Ti5MnCo6 (space group Cmmm) by DFT-r2SCAN -> log moment slope with log volume 1.41, hydrostatic bulk modulus 162 GPa